Simulation summary

HSE06 predicts that CuBC4N4 (P-43m) (+1.2% biaxial strain in the (111) plane) has a calculated direct band gap of 4.967 eV.
RS-DDH gives La<sub>2</sub>ZnHfO<sub>6</sub> (No. 148) a calculated band gap E<sub>g</sub> of 6.42 eV.
LAK predicts that Cs2Pt (Fm-3m) has an average volume per atom of 48.5 Å³/atom.
r2SCAN gives LiCaBO<sub>3</sub> (No. 2) a calculated direct band gap of 5.471 eV.
MACE-MPA-0 (machine-learned potential) gives HfPb<sub>2</sub> (No. 63) an average volume per atom of 25.3 Å³/atom.
r2SCAN predicts that TiIrPtFe (No. 47) (remark: doubtful; without LO-TO splitting) has a maximum zone-center phonon frequency (no LO-TO splitting) of 250 cm^-1.
r2SCAN predicts that NbTaC (No. 11) has a formation energy per atom of -0.68 eV per atom.
PET-OMAD-S (machine-learned potential) gives Cu<sub>2</sub>AlTlSe<sub>4</sub> (No. 82) a second-order elastic constant C<sub>44</sub> of 31.62 GPa, an isotropic Poisson ratio (VRH) of 0.343, a v<sub>L</sub> (polycrystal) of 3.874 km/s, a polycrystalline shear wave velocity of 1.895 km/s and a θ<sub>D</sub> from elastic constants of 222.3 K.
r2SCAN gives YCoSi (No. 129) (remark: without LO-TO splitting) a maximum zone-center phonon frequency (no LO-TO splitting) of 370 cm^-1.
PBEsol predicts that Lu<sub>2</sub>CS (No. 194) has a second-order elastic constant C<sub>33</sub> of 256.9 GPa, a second-order elastic constant C<sub>44</sub> of 90.41 GPa, an isotropic Poisson ratio (VRH) of 0.195, a v<sub>L</sub> (polycrystal) of 4.991 km/s, a polycrystalline shear wave velocity of 3.071 km/s and a θ<sub>D</sub> from elastic constants of 392.8 K.
PBEsol+DMFT gives NbMn4Pb (F-43m) a largest persistent d-electron local moment in the paramagnet of 3.094 Bohr magnetons and a largest instantaneous d-shell moment m<sub>inst</sub> of 3.400 Bohr magnetons.
PET-MAD-S 1.6 (machine-learned potential) predicts that ScInAuAl (No. 47) (remark: without LO-TO splitting) has a maximum zone-center phonon frequency (no LO-TO splitting) of 282 cm^-1.